Calculated properties

DFT-PBE predicts that tetragonal WPt3 in I4/mmm (-2.25% (001) biaxial strain, out-of-plane dimension fixed) has a density of states within about 0.2 eV of the Fermi level of 0.641 states/eV per atom, a mean Fermi velocity of 4.693 10⁵ m/s, an energy relative to the unstrained cell of 32.67 meV/atom and a mean in-plane stress, positive in tension of -16.09 GPa.